* monoclinic Ag3In4Sn (#6), +1% strain applied along the [001] axis: DFT (PBEsol) atomic volume 22.3 Å³/atom
* orthorhombic Ba2SrTi3O9 (#65), P = 10 GPa: rigid-ion Morse (force field) atomic volume 11.9 Å³/atom